Simulation summary

eta2-CuAl (space group C2/m) by r2SCAN -> root-mean-square displacement of Cu along one axis at 0 K 0.042 Å, root-mean-square displacement of Al along one axis at 0 K 0.053 Å
rhombohedral SrLi4P2 (space group R-3m, no. 166) by r2SCAN -> root-mean-square displacement of Li along one axis at 0 K 0.090 Å, root-mean-square displacement of Sr along one axis at 0 K 0.044 Å, root-mean-square displacement of P along one axis at 0 K 0.054 Å
rhombohedral CoO (space group R-3m, no. 166) by r²SCAN+U -> root-mean-square displacement of Co along one axis at 0 K 0.039 Å, root-mean-square displacement of O along one axis at 0 K 0.055 Å
TaO2 (space group I41/a) by r2SCAN -> root-mean-square displacement of Ta along one axis at 0 K 0.027 Å, root-mean-square displacement of O along one axis at 0 K 0.055 Å
CoCr2SeS3 (space group Imm2) by r2SCAN -> root-mean-square displacement of Co along one axis at 0 K 0.043 Å, root-mean-square displacement of Cr along one axis at 0 K 0.041 Å, root-mean-square displacement of Se along one axis at 0 K 0.039 Å, root-mean-square displacement of S along one axis at 0 K 0.048 Å
tetragonal MoSnInO6 (space group P42nm, no. 102) by r²SCAN+U -> root-mean-square displacement of In along one axis at 0 K 0.032 Å, root-mean-square displacement of Sn along one axis at 0 K 0.030 Å, root-mean-square displacement of Mo along one axis at 0 K 0.030 Å, root-mean-square displacement of O along one axis at 0 K 0.054 Å
cubic C (space group Fd-3m, no. 227) by r2SCAN -> root-mean-square displacement of C along one axis at 0 K 0.040 Å
CaAu3Al7 (space group R-3c) by r2SCAN -> root-mean-square displacement of Ca along one axis at 0 K 0.050 Å, root-mean-square displacement of Au along one axis at 0 K 0.032 Å, root-mean-square displacement of Al along one axis at 0 K 0.054 Å